formula	space group	theory	calculated lowest direct G₀W₀ quasiparticle gap including SOC [eV]	calculated minimum direct gap minus fundamental gap from G0W0 with spin-orbit coupling [eV]
indium aluminum nitride InAlN2	Pna21	G0W0 from r²SCAN (with r²SCAN's spin-orbit coupling added)	3.08	0.00
LuAgTe2	P3m1	G0W0 from r²SCAN (with r²SCAN's spin-orbit coupling added)	2.41	0.55
Al3AgSb2Te2	P-4m2	G0W0 from r²SCAN (with r²SCAN's spin-orbit coupling added)	1.64	0.00
2H-WTe2	P63/mmc	G0W0 from r²SCAN (with r²SCAN's spin-orbit coupling added)	1.08	0.04